SnCu2BaSe4 in I222, no. 23
functional: r2SCAN+rVV10
electron density of states mass: 0.43 m_e
effective density of conduction states at 300 K: 7e+18 per cm³
distance to the next conduction band: 1.48 eV
hole mass: 0.60 m_e
hole density of states mass: 0.62 m_e
effective density of valence states at 300 K: 1.2e+19 per cm³

UKO3Br in Cmcm, no. 63
functional: r2SCAN
field gradient Vzz (Br): -11.4 ×10²¹ V/m²
field gradient's asymmetry (Br): 0.06
quadrupole coupling size (Br): 85.0 MHz
highest NQR line (Br): 42.5 MHz

Ni9PdSb2 in P4/mmm
functional: r2SCAN
states at the Fermi level per eV per atom of its element (Ni 3d): 0.84
states at the Fermi level per eV per atom of its element (Pd 4d): 0.82
states at the Fermi level per eV per atom of its element (Sb 5s): 0.058
states at the Fermi level per eV per atom of its element (Sb 5p): 0.17

In2CdMg3Gd2La in Amm2, no. 38
functional: r2SCAN
field gradient Vzz (La): 8.70 ×10²¹ V/m²
field gradient's asymmetry (La): 0.82
quadrupole coupling size (La): 43.4 MHz
highest NQR line (La): 8.63 MHz
field gradient Vzz (Gd): -10.9 ×10²¹ V/m²
field gradient's asymmetry (Gd): 0.73

Hf2ON2 in P1, no. 1
functional: r2SCAN
electron mass (at 19° from b): 0.63 m_e
electron mass (at 13° from [111]): 0.70 m_e
electron mass (at 17° from a): 0.72 m_e

Al9Co2Ba in P6/mmm, no. 191
functional: r2SCAN
interband ε2 (0.5 eV): 8.6
interband ε2 (0.75 eV): 7.6
interband ε2 (1 eV): 14
interband ε2 (1.25 eV): 22
interband ε2 (1.5 eV): 30
interband ε2 (2 eV): 31

Cu2AsO5 in Cmcm, no. 63
functional: r2SCAN
electron density of states mass: 5.4 m_e
effective density of conduction states at 300 K: 3.1e+20 per cm³
distance to the next conduction band of its spin: 0.00 eV
hole mass: 7.4 m_e
hole density of states mass: 12 m_e
effective density of valence states at 300 K: 1e+21 per cm³

Sc2YAs3 in Immm, no. 71
functional: r2SCAN
reflectance (450 nm): 39 %
reflectance (550 nm): 40 %
reflectance (633 nm): 41 %
reflectance (650 nm): 42 %

Hf2Ce2O5Se2 in I4/mmm, no. 139
functional: r2SCAN
magnetisation: 0.12 T

AuLa3N in Cmcm, no. 63
functional: r2SCAN+rVV10
mean Bader charge (La): 1.21 e
mean Bader charge (Au): -1.82 e
mean Bader charge (N): -1.82 e

AuSc3O in I4/mcm, no. 140
functional: r2SCAN
field gradient Vzz (O): 0.23 ×10²¹ V/m²
field gradient's asymmetry (O): 0.00
quadrupole coupling size (O): 0.144 MHz
highest NQR line (O): 0.043 MHz

Tl3AgS2 in C2/m
functional: r2SCAN with spin–orbit coupling
r2SCAN gap with the coupling: 0.85 eV

Ho2Te5O13 in P-1, no. 2
functional: r2SCAN+rVV10
electron mass (at 13° from [01−1]): 0.86 m_e
electron mass (at 19° from [110]): 1.4 m_e
electron mass (at 22° from [1−1−1]): 2.0 m_e

CaK3HAs2O8 in C2/m, no. 12
functional: r2SCAN
electron density of states mass: 0.49 m_e
effective density of conduction states at 300 K: 8.6e+18 per cm³
distance to the next conduction band: 1.77 eV
hole mass: 4.0 m_e
hole density of states mass: 6.3 m_e
effective density of valence states at 300 K: 4e+20 per cm³

VMnFe4 in P2/c
functional: r2SCAN
magnetisation: 1.77 T
spin polarisation at Fermi level: -7 %

Pt12ZnGa3 in P4/mmm
functional: r2SCAN
calculated band gap with spin-orbit coupling: 0.00 eV

ordered IrGa0.75Al0.25 in P4/mmm, no. 123
functional: r2SCAN
reflectance (450 nm): 43 %
reflectance (550 nm): 45 %
reflectance (633 nm): 48 %
reflectance (650 nm): 49 %

KVO5As in Pna21, no. 33
functional: r2SCAN+U
electron mass (along c): 2.5 m_e
electron mass (along b): 6.9 m_e

Au3Pd4Nb2 in C2/m, no. 12
functional: r2SCAN
nearest neighbours (Nb–Pd): 2.78 Å
nearest neighbours (Pd–Au): 2.78 Å
nearest neighbours (Nb–Au): 2.80 Å
nearest neighbours (Pd–Pd): 2.80 Å

In3Au2IrY3 in P-62m, no. 189
functional: r2SCAN
volume: 22 Å³ per atom

C8H10O8P2U in P21/c, no. 14
functional: r2SCAN+rVV10
mean Bader basin volume (U): 15.0 Å³
mean Bader basin volume (H): 5.3 Å³
mean Bader basin volume (C): 10.8 Å³
mean Bader basin volume (P): 3.5 Å³
mean Bader basin volume (O): 17.6 Å³

Rh2B in Pnma, no. 62
functional: r2SCAN
mean Bader basin volume (Rh): 13.9 Å³
mean Bader basin volume (B): 6.7 Å³

Ag3Au6In in P21/m
functional: r2SCAN
states at the Fermi level per eV per atom of its element (Ag 4d): 0.042
states at the Fermi level per eV per atom of its element (Au 5d): 0.083
states at the Fermi level per eV per atom of its element (In 5s): 0.16
states at the Fermi level per eV per atom of its element (In 5p): 0.36

YAgGa2 in Cmcm
functional: r2SCAN
mean Bader basin volume (Y): 16.2 Å³
mean Bader basin volume (Ag): 21.7 Å³
mean Bader basin volume (Ga): 19.7 Å³